DFT results

[HSE06] AlGaSe₃ in R3c, rhombohedral: calculated Eg = 1.02 eV
[HSE06] Co₅Mn in P4/mmm, tetragonal, (110)-oriented surface, 6.9 Å film: calculated Eg = 0.00 eV